crystal	space group	theory	ΔHf [eV per atom]
V3Mn2Pb2NaO12	I41/acd, tetragonal	r2SCAN+U	-2.21